DFT results

[binary-encounter-Bethe (BEB) theory on Hartree-Fock orbitals with an ωB97M-V threshold] gaseous InF3(py), name: trifluoro(pyridine)indium (remark: not checked against measurements): total electron ionization cross section at 12 eV = 0.110 Å², total electron ionization cross section at 15 eV = 0.732 Å², total electron ionization cross section at 20 eV = 3.25 Å², total electron ionization cross section at 30 eV = 8.28 Å², total electron ionization cross section at 50 eV = 13.8 Å², total electron ionization cross section at 70 eV = 15.8 Å²
[TASK] N dangling bond (backed by two Si) with Se in place of the N near the interface of SiO2 on Si3N4, 6.0 Å into the a-Si3N4 from interface 2 (remark: one site in one model; one charge is only metastable; the glass itself may hold the carrier; the same calculation in HSE06 missed its lab check): +2/+1 CTL referenced to the VBM of amorphous Si3N4 = -0.31 eV
[a mean-field microkinetic model on r2SCAN+rVV10//rev-vdW-DF2 (worse than guessing on published processes)] thermal ALD process for NiSi with Ni(CH2CHCH2)2 as the first precursor and SiH2I2 as the second reactant on Ni- and Si-co-terminated NiSi(111), doses: 10 Pa for 2 s then 100 Pa for 10 s, with 5 s purges (remark: this model missed its lab check; growth from the precursor alone may be false; the model has no sink for the precursor's carbon, so any that stays limits growth; some by-products' volatility is assumed; no growth of NiSi, with solid C favoured; that may be false, as this functional puts deposition too far uphill; not yet steady): net Ni deposition per ALD cycle at 200 °C = 0.019 atoms/nm², net Si deposition per ALD cycle at 200 °C = 0.038 atoms/nm²
[a collision-limit estimate on PBE0-D3(BJ)] the gas-phase reaction B(CF3)Cl2 → B(CF3)Cl + Cl (remark: not checked against measurements): log10 of the upper limit to the high-pressure-limit rate constant (s⁻¹) at 200 °C = -38.3, log10 of the upper limit to the high-pressure-limit rate constant (s⁻¹) at 300 °C = -28.6, log10 of the upper limit to the high-pressure-limit rate constant (s⁻¹) at 400 °C = -21.8
[PBEsol ΔSCF on r2SCAN+rVV10 geometries] pristine Mo(110), C atom (bonded to 3 C) of intact adsorbed Pt(MeCp)Me3, adsorption density 0.89 nm⁻² (remark: not checked against measurements; partly dissociated, with a bond stretched by over 18%): core-level C 1s binding-energy shift (relative to C bonded to 3 C and Pt in gaseous Pt(MeCp)Me3, after adding the adsorbate-free surface's work function) = -1.95 eV
[r2SCAN + Boltzmann transport] P21/m AuAl(010) roughened by a half-monolayer strip of its own atoms between two straight steps, steps about 12.7 Å apart, 160 Å² surface cell, cell with β = 92° (remark: this method missed its lab check on pure metals): complement of the specularity parameter, 1 - p (0 for specular scattering) = 0.637, resistivity size-effect coefficient per surface, Δρ × t, thick-film limit, average over current directions = 13.05 μΩ cm nm, Δρ·d per surface (thick-film limit, current along [100], parallel to the steps) = 15.47 μΩ cm nm, added resistivity times thickness per surface of a thick film (current perpendicular to [100], across the steps) = 10.54 μΩ cm nm
[hybrid DFT (HSE06)] O dangling bond (backed by one Si) near the interface of SiO2 on Si(110), 5.8 Å into the a-SiO2 from interface 1 (remark: one site in one model): spin-only total magnetic moment of the supercell, charge state 0 = 1 μ_B, d(O–Si), shortest bond of the O atom, q = 0 = 1.651 Å, q_IAO(O), charge state 0 = -0.50 e, largest local magnetic moment by Hirshfeld analysis, on O, charge state 0 = 0.87 μ_B
[HISS] N_O defect in a-In-Ga-Zn-O with a cation ratio of In:Ga:Zn = 2:1:3, Fermi level at the conduction-band minimum, relative to ½N2 and ½O2 (remark: a learned potential made the glass; not checked against measurements, and a related check on crystals missed): σ(E_f) over sites, q = +1 = 0.51 eV, σ(E_f) over sites, q = -1 = 0.35 eV
[HSE06 ΔSCF on r2SCAN+rVV10 geometries] H-covered Si(100)-p(2×1) with all dimers doubly occupied (one H per dimer Si), C atom (in C11H21O2; bonded to 2 C and O) of reacted 2,2,6,6-tetramethyl-3,5-heptanedione (enol) (turned into C11H21O2 (with H from the slab, on Si)), adsorption density 0.42 nm⁻² (remark: its lab check passed, but had no case like this; other products may be lower): C 1s core-electron binding energy (CEBE) from the adsorbate-free substrate's vacuum level on a scale anchored to one measured line = 290.55 eV
[r2SCAN+rVV10] perovskite compound RbTaO3, stress-free, space group Amm2, pseudocubic axes a ≤ b ≤ c (remark: not checked against measurements; functionals disagree on whether it's polar; the cell is polar, so this may be a frozen ferroelectric's response; one mode may be slightly unstable; the soft mode is very sensitive to the pseudopotentials): ionic polarization calculated from formal charges = 12.6 μC/cm²
[RPBE-D3//r2SCAN+rVV10] iPrOH adsorbed on hydroxylated anatase TiO2(001), with 4.7 terminal OH per nm², molecularly adsorbed at 0.78 per nm² (remark: not checked against measurements; the real surface's reconstruction is left out): adsorption energy, negative when adsorption is favourable = -0.71 eV
[RPBE] lanthanum rhodium silicide LaRh3Si2 in P6/mmm (remark: the lattice has imaginary phonons at 295 K in one or more functionals): a = 5.6772 Å, lattice parameter c = 3.6887 Å